[DFT-r2SCAN] amorphous InGaZnO₄ quenched at 3 K/ps, Ga atom (bonded to 4 O; 3.60 Å from the defect) at an O vacancy holding one H (charge -1; as H on metal; the missing O was bonded to 1 In and 2 Ga; nearest metals Ga at 1.6 Å, In at 1.6 Å, Ga at 2.2 Å, In at 3.1 Å and Ga at 3.6 Å) (remark: such values missed their lab check; a learned potential made the glass; metals trap two of the electrons, and in HSE06 such forms are almost never as stable as charge +1): gallium-71 quadrupolar coupling C_Q = 10.7 MHz, quadrupole asymmetry parameter η = 0.64